Calculated properties

| Compound | System | Theory | Remark | Result |
|---|---|---|---|---|
| the first transition state in the aqueous cleavage of the Ge-Si bond of Ge(SiH3)(OH)2-SiH3 (a cluster model of SiGe) by OH⁻ with N(CH3)4⁺ | 3 further explicit waters, etchant at 1 mol/L, its parts already together, associative path; at this point: Ge-O forms and 2 H transfers | ωB97M-V/SMD//B3LYP-D4 | - | Ge-Si Wiberg bond order (bond to the leaving group) 0.94; intrinsic atomic orbital partial charge on the central germanium atom 0.85 e; IAO charge q(Si) of the leaving atom 0.42 e; WBI of the forming Ge–O bond 0.13 |
| the intermediate in the aqueous cleavage of the Ge-Si bond of Ge(SiH3)(OH)2-SiH3 (a cluster model of SiGe) by HO2⁻ (keeping its O-O bond) | 3 further explicit waters, etchant at 1 mol/L, associative path; at this point: adduct | ωB97M-V/SMD//B3LYP-D4 | - | Ge-Si Wiberg bond order (bond to the leaving group) 0.92; intrinsic atomic orbital partial charge on the central germanium atom 0.86 e; IAO charge q(Si) of the leaving atom 0.40 e |
| first transition state in the aqueous cleavage of the Ge-Si bond of Ge(SiH3)(OH)2-SiH3 (a cluster model of SiGe) by HF2⁻ with NH4⁺ | 3 further explicit waters, etchant at 1 mol/L, its parts already together, associative path; at this point: Ge-F forms | ωB97M-V/SMD//B3LYP-D4 | - | Ge-Si Wiberg bond order (bond to the leaving group) 0.94; intrinsic atomic orbital partial charge on the central germanium atom 0.85 e; IAO charge q(Si) of the leaving atom 0.41 e; WBI of the forming Ge–F bond 0.07 |
| transition state in the aqueous cleavage of the Ge-Si bond of Ge(SiH3)2(OH)-SiH3 (a cluster model of SiGe) by HF2⁻ | 3 further explicit waters, etchant at 1 mol/L, direct path with no adduct; at this point: Ge-F forms, Ge-Si breaks and 2 H transfers | ωB97M-V/SMD//B3LYP-D4 | a structure keeps a stray imaginary mode | Ge-Si Wiberg bond order (bond to the leaving group) 0.07; intrinsic atomic orbital partial charge on the central germanium atom 0.85 e; IAO charge q(Si) of the leaving atom -0.22 e; WBI of the forming Ge–F bond 0.52 |
| GeHF$_2$-SiH$_3$ (solvent: water) | reactant state, dash marks the bond to be attacked | ωB97M-V/SMD//B3LYP-D4 | - | Ge-Si Wiberg bond order (bond to the leaving group) 0.94; intrinsic atomic orbital partial charge on the central germanium atom 1.15 e; IAO charge q(Si) of the leaving atom 0.45 e; orbital energy of the HOMO -10.631 eV; energy of the lowest unoccupied molecular orbital (which may be diffuse) 1.048 eV |
| first transition state in the aqueous cleavage of the Ge-Si bond of GeH2(SiH3)-SiH3 (a cluster model of SiGe) by F⁻ with NH4⁺ | 3 further explicit waters, etchant at 1 mol/L, its parts already together, direct path with no adduct; at this point: Ge-F forms, Ge-O forms and Ge-Si breaks | ωB97M-V/SMD//B3LYP-D4 | - | Ge-Si Wiberg bond order (bond to the leaving group) 0.03; intrinsic atomic orbital partial charge on the central germanium atom 0.68 e; IAO charge q(Si) of the leaving atom -0.28 e |
| third transition state in the aqueous oxidation of the Ge-Si bond of Ge(SiH3)(OH)2-SiH3 (a cluster model of SiGe) by H2O2 | 2 further explicit waters, etchant at 1 mol/L, multistep oxidation; at this point: Ge-O forms, Ge-Si breaks, O-O breaks and 3 H transfers | ωB97M-V/SMD//B3LYP-D4 | - | Ge-Si Wiberg bond order (bond to the leaving group) 0.37; intrinsic atomic orbital partial charge on the central germanium atom 0.63 e; IAO charge q(Si) of the leaving atom 0.84 e; WBI of the forming Ge–O bond 0.18 |
| the first intermediate in the aqueous cleavage of the Ge-Si bond of GeH(SiH3)F-SiH3 (a cluster model of SiGe) by water | 3 further explicit waters, in pure water, associative path; at this point: adduct | ωB97M-V/SMD//B3LYP-D4 | - | Ge-Si Wiberg bond order (bond to the leaving group) 0.97; intrinsic atomic orbital partial charge on the central germanium atom 0.50 e; IAO charge q(Si) of the leaving atom 0.43 e; Ge-O WBO (newly formed bond) 0.17 |
| the first intermediate in the aqueous oxidation of the Ge-Si bond of GeH(OH)2-SiH3 (a cluster model of SiGe) by H2O2 | 3 further explicit waters, etchant at 1 mol/L, multistep oxidation; at this point: with the bond whole | ωB97M-V/SMD//B3LYP-D4 | - | Ge-Si Wiberg bond order (bond to the leaving group) 0.87; intrinsic atomic orbital partial charge on the central germanium atom 0.90 e; IAO charge q(Si) of the leaving atom 0.61 e |
| intermediate in the aqueous oxidation of the Ge-Si bond of Ge(SiH3)2F-SiH3 (a cluster model of SiGe) by peracetic acid | 3 further explicit waters, etchant at 1 mol/L, multistep oxidation; at this point: with the bond whole | ωB97M-V/SMD//B3LYP-D4 | - | Ge-Si Wiberg bond order (bond to the leaving group) 0.86; intrinsic atomic orbital partial charge on the central germanium atom 0.27 e; IAO charge q(Si) of the leaving atom 0.62 e |